First-principles data

| crystal | symmetry | functional | lowest optical-branch frequency at the BZ center (negative for an imaginary mode) [cm⁻¹] |
|---|---|---|---|
| Ir3Li | P4/mmm | vdW-DF-cx | 107.5 |